At the PBEsol on HSE06 geometries level, the Fe interstitial in diamond cubic elemental silicon (Fd-3m) (charge 0, spin 1, about Td symmetry, nucleus: Si with 4 Si at 2.35 to 2.36 Å, 4.72 Å from the atom with the most spin, mean of 4 alike) shows a net spin on the atom (in its Voronoi cell) of -0.005 electrons.